compound & case & theory & remark & result \\
\hline
IrF$_{6}$* → IrF$_{5}$* + F* on Ir(111) precovered with 3.9 NH/nm² & surface cell area 1.03 nm² & harmonic transition-state theory on rev-vdW-DF2 & this method missed its lab check on clean surfaces' barriers; the layer has a lower arrangement that the search missed; the barrier may be far too high, as the path may not begin at the reactant's lowest pose; the search may have missed a lower arrangement of the layer; may be too fast, as any rise to the separated fragments isn't counted & base-10 logarithm of the forward reaction rate constant in s⁻¹ at 200 °C 8.0; base-10 logarithm of the forward reaction rate constant in s⁻¹ at 300 °C 8.8; base-10 logarithm of the forward reaction rate constant in s⁻¹ at 400 °C 9.3; log10 of the reactive sticking probability at 300 °C, assuming no blocking by the layer 0.0 \\
the reaction Ti(NH3)I2* → Ti(NH2)(HI)I* on N/Ti-terminated TiN(100) & - & harmonic transition-state theory on RPBE//rev-vdW-DF2 & only an estimate, as no saddle converged & base-10 logarithm of the forward reaction rate constant in s⁻¹ at 200 °C 0.5; base-10 logarithm of the forward reaction rate constant in s⁻¹ at 300 °C 2.5; base-10 logarithm of the forward reaction rate constant in s⁻¹ at 400 °C 4.0; common logarithm of the rate constant of the back reaction in s⁻¹ at 300 °C 12.4 \\
the reaction AlClI3* → AlI3* + Cl* on Al-terminated θ-CuAl2(001) & - & harmonic transition-state theory on RPBE//rev-vdW-DF2 & an adsorbate has partly split; no saddle was found on the path & base-10 logarithm of the forward reaction rate constant in s⁻¹ at 200 °C 12.8; base-10 logarithm of the forward reaction rate constant in s⁻¹ at 300 °C 13.0; base-10 logarithm of the forward reaction rate constant in s⁻¹ at 400 °C 13.1 \\
MoF₅* + SiI₃* → MoF₄* + SiFI₃* on Mo₃Si(110) (Si termination) & - & harmonic transition-state theory on RPBE//rev-vdW-DF2 & - & log10 of the forward rate constant in s⁻¹ at 200 °C, per site at unit coverages -2.1; log10 of the forward rate constant in s⁻¹ at 300 °C, per site at unit coverages 0.5; log10 of the forward rate constant in s⁻¹ at 400 °C, per site at unit coverages 2.3 \\
the reaction Ta(CH3O)2N* → Ta(CH3O)2* + N* on N-terminated ε-TaN(10-11) & - & harmonic transition-state theory on optB88-vdW//rev-vdW-DF2 & the same calculation in rev-vdW-DF2 missed its lab check on barriers & base-10 logarithm of the forward reaction rate constant in s⁻¹ at 200 °C -2.1; base-10 logarithm of the forward reaction rate constant in s⁻¹ at 300 °C 0.6; base-10 logarithm of the forward reaction rate constant in s⁻¹ at 400 °C 2.6; 300 °C reverse rate constant per site at unit coverages, log10(k/s⁻¹) 9.6 \\
conversion of adsorbed Ti(N(CH$_{3}$)$_{2}$)2Cl$_{2}$ and Al(CH$_{3}$)$_{2}$ species into adsorbed Ti(N(CH$_{3}$)$_{2}$)2Cl and Al(CH$_{3}$)$_{2}$Cl species on γ-TiAl(110) with Al termination & - & harmonic transition-state theory on rev-vdW-DF2 & this method missed its lab check on barriers & log10 of the forward rate constant in s⁻¹ at 200 °C, per site at unit coverages 6.1; log10 of the forward rate constant in s⁻¹ at 300 °C, per site at unit coverages 7.1; log10 of the forward rate constant in s⁻¹ at 400 °C, per site at unit coverages 7.7; 300 °C reverse rate constant per site at unit coverages, log10(k/s⁻¹) 5.2 \\
dissociation of adsorbed BHCl$_{2}$ into adsorbed BHCl and Cl on Co(0001) & - & harmonic transition-state theory on rev-vdW-DF2 & this method missed its lab check on barriers & base-10 logarithm of the forward reaction rate constant in s⁻¹ at 200 °C 11.7; base-10 logarithm of the forward reaction rate constant in s⁻¹ at 300 °C 11.9; base-10 logarithm of the forward reaction rate constant in s⁻¹ at 400 °C 12.1; 300 °C reverse rate constant per site at unit coverages, log10(k/s⁻¹) 6.3; base-10 logarithm of the reactive sticking coefficient at 300 °C 0.0 \\
dissociation of adsorbed CH$_{3}$C(C)CC(CH$_{2}$)CH$_{2}$ into adsorbed CH$_{3}$C(C)CC(CH)CH$_{2}$ and H on Ru(10$\bar{1}$5) & - & harmonic transition-state theory on optB88-vdW//rev-vdW-DF2 & the same calculation in rev-vdW-DF2 missed its lab check on barriers & base-10 logarithm of the forward reaction rate constant in s⁻¹ at 200 °C 7.0; base-10 logarithm of the forward reaction rate constant in s⁻¹ at 300 °C 8.0; base-10 logarithm of the forward reaction rate constant in s⁻¹ at 400 °C 8.8; 300 °C reverse rate constant per site at unit coverages, log10(k/s⁻¹) 6.5 \\
the reaction Ta(CH3CH(CH2)CH3)Cl4* + H* → TaCl4* + CH3CH(CH3)CH3* on Al-terminated Al3Ta(110) & - & harmonic transition-state theory on optB88-vdW//rev-vdW-DF2 & the same calculation in rev-vdW-DF2 missed its lab check on barriers; a lower minimum lies just before the saddle & log10 of the forward rate constant in s⁻¹ at 200 °C, per site at unit coverages 11.4; log10 of the forward rate constant in s⁻¹ at 300 °C, per site at unit coverages 11.6; log10 of the forward rate constant in s⁻¹ at 400 °C, per site at unit coverages 11.8 \\
the reaction BCl* → B* + Cl* on Rh(111) & - & harmonic transition-state theory on RPBE//rev-vdW-DF2 & - & base-10 logarithm of the forward reaction rate constant in s⁻¹ at 200 °C -1.7; base-10 logarithm of the forward reaction rate constant in s⁻¹ at 300 °C 0.7; base-10 logarithm of the forward reaction rate constant in s⁻¹ at 400 °C 2.4; 300 °C reverse rate constant per site at unit coverages, log10(k/s⁻¹) 6.6 \\
surface reaction CHOH(a) → CH(a) + OH(a) on Si-terminated MnP-structured RhSi(011) (axes b < a < c) & - & harmonic transition-state theory on RPBE//rev-vdW-DF2 & - & base-10 logarithm of the forward reaction rate constant in s⁻¹ at 200 °C 6.6; base-10 logarithm of the forward reaction rate constant in s⁻¹ at 300 °C 7.6; base-10 logarithm of the forward reaction rate constant in s⁻¹ at 400 °C 8.4; 300 °C reverse rate constant per site at unit coverages, log10(k/s⁻¹) -0.5 \\
CHOH(a) → CH(a) + OH(a) on the molybdenum (111) surface & - & harmonic transition-state theory on RPBE//rev-vdW-DF2 & - & base-10 logarithm of the forward reaction rate constant in s⁻¹ at 200 °C 11.1; base-10 logarithm of the forward reaction rate constant in s⁻¹ at 300 °C 11.5; base-10 logarithm of the forward reaction rate constant in s⁻¹ at 400 °C 11.8; 300 °C reverse rate constant per site at unit coverages, log10(k/s⁻¹) -3.6 \\
the reaction HI* → H* + I* on Si-terminated tetragonal MoSi2(112) & - & harmonic transition-state theory on rev-vdW-DF2 & this method missed its lab check on barriers & base-10 logarithm of the forward reaction rate constant in s⁻¹ at 200 °C 12.0; base-10 logarithm of the forward reaction rate constant in s⁻¹ at 300 °C 12.0; base-10 logarithm of the forward reaction rate constant in s⁻¹ at 400 °C 12.0; 300 °C reverse rate constant per site at unit coverages, log10(k/s⁻¹) -2.5; base-10 logarithm of the reactive sticking coefficient at 300 °C -0.3 \\
bond scission of adsorbed SiCl$_{3}$CH$_{3}$ that gives CH$_{3}$* and SiCl$_{3}$* on Si-terminated C54-type TiSi$_{2}$(111) & - & harmonic transition-state theory on RPBE//rev-vdW-DF2 & the reactant is unbound in this method, so this means little & base-10 logarithm of the forward reaction rate constant in s⁻¹ at 200 °C -11.6; base-10 logarithm of the forward reaction rate constant in s⁻¹ at 300 °C -7.3; base-10 logarithm of the forward reaction rate constant in s⁻¹ at 400 °C -4.2 \\
reaction CN* → C* + N* on Al-terminated RuAl(100) & - & harmonic transition-state theory on r2SCAN+rVV10//rev-vdW-DF2 & the same calculation in rev-vdW-DF2 missed its lab check on barriers & base-10 logarithm of the forward reaction rate constant in s⁻¹ at 200 °C -10.3; base-10 logarithm of the forward reaction rate constant in s⁻¹ at 300 °C -6.5; base-10 logarithm of the forward reaction rate constant in s⁻¹ at 400 °C -3.9; 300 °C reverse rate constant per site at unit coverages, log10(k/s⁻¹) 2.5 \\
Al(C$_{2}$H$_{5}$)$_{2}$Cl* → Al(C$_{2}$H$_{5}$)Cl* + C$_{2}$H$_{5}$* on Al/Ir-terminated IrAl(110) & - & harmonic transition-state theory on rev-vdW-DF2 & this method missed its lab check on barriers & base-10 logarithm of the forward reaction rate constant in s⁻¹ at 200 °C 11.9; base-10 logarithm of the forward reaction rate constant in s⁻¹ at 300 °C 12.0; base-10 logarithm of the forward reaction rate constant in s⁻¹ at 400 °C 12.1; 300 °C reverse rate constant per site at unit coverages, log10(k/s⁻¹) 8.4; base-10 logarithm of the reactive sticking coefficient at 300 °C 0.0 \\